Computed values

* F/Ge(100), coverage 3.1 F nm⁻², adsorbed on the clean p(2×2) buckled-dimer reconstruction, removal of one surface atom as GeF(g), 1.28 nm² surface cell: HSE06//r²SCAN+rVV10 (remark: not checked against measurements; an upper bound) minimum removal energy over the sites sampled, any ligands coming from the surface 4.05 eV
* rearranged configuration of a-InGaZnO4 with surface OH after HCl adsorption at 6.9 molecules/nm², removal of one surface atom as GaCl3(g), 1.16 nm² surface cell: RPBE//r²SCAN+rVV10 (remark: not checked against measurements; a rebuilt layer, which a real surface needn't reach; an upper bound; one patch of a glass that a learned potential made) minimum removal energy over the sites sampled, any ligands coming from the surface 2.44 eV
* Cl adsorbed on clean Pt(111), coverage 3.7 nm⁻², removal of one surface atom as Pt(g), 0.80 nm² surface cell: rev-vdW-DF2//r²SCAN+rVV10 (remark: not checked against measurements; an upper bound) minimum removal energy over the sites sampled, any ligands coming from the surface 6.38 eV
* rearranged bare monoclinic HfO2(001) after adsorption of 8.5 HBr/nm², removal of one surface atom as H2O(g), 1.05 nm² surface cell: rev-vdW-DF2//r²SCAN+rVV10 (remark: not checked against measurements; a rebuilt layer, which a real surface needn't reach; an upper bound) minimum removal energy over the sites sampled, any ligands coming from the surface 1.57 eV
* hydroxylated MgO(111), with 13.1 bridging OH per nm², after adsorbing 6.6 HF per nm², removal of one surface atom as MgF2(g), 0.92 nm² cell: HSE06//r²SCAN+rVV10 (remark: not checked against measurements; a rebuilt layer, which a real surface needn't reach; an upper bound) minimum removal energy over the sites sampled, any ligands coming from the surface 5.48 eV
* α-quartz SiO2(0001), geminal silanol coverage 9.7 nm⁻², after F replacement of 6.3 nm⁻² OH, removal of one surface atom as SiF4(g), 1.44 nm² surface cell: rev-vdW-DF2//r²SCAN+rVV10 (remark: not checked against measurements; an upper bound) minimum removal energy over the sites sampled, any ligands coming from the surface 3.01 eV
* TiN (100) surface, bare before adsorption, with 8.4 × 10¹⁴ H atoms/cm² adsorbed, removal of one surface atom as TiH(g), 0.71 nm² surface cell: r²SCAN+rVV10 (remark: not checked against measurements; a rebuilt layer, which a real surface needn't reach; an upper bound) minimum removal energy over the sites sampled, any ligands coming from the surface 7.50 eV
* initially bare Mo(110), after adsorbing 7.2 S per nm², removal of one surface atom as Mo(g), 0.84 nm² cell: RPBE//r²SCAN+rVV10 (remark: not checked against measurements; an upper bound) minimum removal energy over the sites sampled, any ligands coming from the surface 6.45 eV
* HBr/Si(100) at a coverage of 1.7 HBr per nm², starting from the clean p(2×2) buckled-dimer surface, removal of one surface atom as SiBr2(g), 1.18 nm² surface cell: RPBE//r²SCAN+rVV10 (remark: not checked against measurements; an upper bound) minimum removal energy over the sites sampled, any ligands coming from the surface 4.55 eV
* monolayer MoS2 with O_S substitutions at a density of 2.9 nm⁻², removal of one surface atom as MoO3(g), 1.40 nm² surface cell: rev-vdW-DF2//r²SCAN+rVV10 (remark: not checked against measurements; an upper bound) minimum removal energy over the sites sampled, any ligands coming from the surface 12.02 eV
* NiAl (110) surface, bare before adsorption, with 17.3 × 10¹⁴ Cl atoms/cm² adsorbed, removal of one surface atom as Ni(g), 0.92 nm² surface cell: RPBE//r²SCAN+rVV10 (remark: not checked against measurements; a rebuilt layer, which a real surface needn't reach; an upper bound; r2SCAN+rVV10's magnetism here may be an artefact) minimum removal energy over the sites sampled, any ligands coming from the surface 3.99 eV
* initially bare amorphous Al2O3 surface at an adsorbed HF coverage of 14.4 nm⁻², removal of one surface atom as H2O(g), 1.11 nm² surface cell: rev-vdW-DF2//r²SCAN+rVV10 (remark: not checked against measurements; a rebuilt layer, which a real surface needn't reach; an upper bound; one patch of a glass that a learned potential made; the slab may be too thin) minimum removal energy over the sites sampled, any ligands coming from the surface 0.78 eV
* InP (110) surface, bare before adsorption, with 1.4 × 10¹⁴ F atoms/cm² adsorbed, removal of one surface atom as InF(g), 1.47 nm² surface cell: rev-vdW-DF2//r²SCAN+rVV10 (remark: not checked against measurements; an upper bound) minimum removal energy over the sites sampled, any ligands coming from the surface 1.99 eV
* rearranged form of fluorinated β-Ga2O3(010), with terminal F and bridging F, after replacing 2.9 O per nm² by 2 F each, removal of one surface atom as GaF3(g), 1.37 nm² surface cell: rev-vdW-DF2//r²SCAN+rVV10 (remark: not checked against measurements; a rebuilt layer, which a real surface needn't reach; an upper bound) minimum removal energy over the sites sampled, any ligands coming from the surface 3.18 eV
* β-Si3N4(0001) with 6.0 NH2 and 6.0 NH per nm², after replacing 6.0 NH2 per nm² by Br, removal of one surface atom as SiBr4(g), 1.50 nm² cell: HSE06//r²SCAN+rVV10 (remark: not checked against measurements; an upper bound) minimum removal energy over the sites sampled, any ligands coming from the surface 7.08 eV
* F adsorbed on clean Al(100), coverage 25.1 nm⁻², removal of one surface atom as AlF3(g), 1.27 nm² surface cell: RPBE//r²SCAN+rVV10 (remark: not checked against measurements; a rebuilt layer, which a real surface needn't reach; an upper bound) minimum removal energy over the sites sampled, any ligands coming from the surface 3.30 eV
* AlN(10-10), with one NH2 on each top Al and one H on each top N, after adsorbing 8.6 HF per nm², removal of one surface atom as NH3(g), 0.93 nm² cell: rev-vdW-DF2//r²SCAN+rVV10 (remark: not checked against measurements; a rebuilt layer, which a real surface needn't reach; an upper bound) minimum removal energy over the sites sampled, any ligands coming from the surface 0.99 eV
* Si0.5Ge0.5(100)-(2×1) precovered with 1 ML Cl (one per dimer atom), after adsorptive uptake of 19.6 O/nm², removal of one surface atom as SiO(g), 1.23 nm² surface cell: rev-vdW-DF2//r²SCAN+rVV10 (remark: not checked against measurements; a rebuilt layer, which a real surface needn't reach; an upper bound; one random arrangement of the alloy) minimum removal energy over the sites sampled, any ligands coming from the surface 5.78 eV
* initially bare wurtzite ZnO(10-10), after replacing 1.5 O per nm² by 2 Br each, removal of one surface atom as ZnBr2(g), 1.34 nm² cell: RPBE//r²SCAN+rVV10 (remark: not checked against measurements; an upper bound) minimum removal energy over the sites sampled, any ligands coming from the surface 1.65 eV
* rearranged form of hydroxylated hexagonal La2O3(0001), with OH, after adsorbing 1.7 HF per nm², removal of one surface atom as H2O(g), 1.20 nm² cell: rev-vdW-DF2//r²SCAN+rVV10 (remark: not checked against measurements; a rebuilt layer, which a real surface needn't reach; an upper bound) minimum removal energy over the sites sampled, any ligands coming from the surface 1.05 eV
* RuAl (110) surface, bare before adsorption, with 4.0 × 10¹⁴ F atoms/cm² adsorbed, removal of one surface atom as AlF3(g), 1.00 nm² surface cell: r²SCAN+rVV10 (remark: not checked against measurements; a rebuilt layer, which a real surface needn't reach; an upper bound; r2SCAN+rVV10's magnetism here may be an artefact) minimum removal energy over the sites sampled, any ligands coming from the surface 2.21 eV
* hydroxylated m-ZrO2 (-111) surface, bridging OH density 4.5 nm⁻², following replacement of 3.0 OH nm⁻² by F, removal of one surface atom as ZrF4(g), 1.33 nm² surface cell: RPBE//r²SCAN+rVV10 (remark: not checked against measurements; an upper bound) minimum removal energy over the sites sampled, any ligands coming from the surface 2.92 eV
* Br adsorbed on clean Cu(110), coverage 11.2 nm⁻², removal of one surface atom as CuBr(g), 0.72 nm² surface cell: r²SCAN+rVV10 (remark: not checked against measurements; a rebuilt layer, which a real surface needn't reach; an upper bound) minimum removal energy over the sites sampled, any ligands coming from the surface 3.19 eV
* rearranged form of bare C54-TiSi2(001), after adsorbing 0.6 H per nm², removal of one surface atom as Ti(g), 1.57 nm² surface cell: RPBE//r²SCAN+rVV10 (remark: not checked against measurements; an upper bound) minimum removal energy over the sites sampled, any ligands coming from the surface 6.61 eV